Simulation summary

According to PBE0-D3(BJ)/SMD//B3LYP-D4 with 12 explicit outer waters, the deprotonation of [CdF2(H2O)4] to [CdF2(OH)(H2O)3]⁻ and H⁺ in aqueous solution (remark: the same calculation in ωB97M-V/SMD missed its lab check; the method's mean absolute error on like measurements is 2.2 log units) has a dissociation constant (pKa, 25 °C) of 5.8.